Computed values

- ordered ZnGa1.5Al0.5O4 [R-3m, #166], +0.75% biaxial strain parallel to (0001): RPBE computed minimum direct energy gap 2.932 eV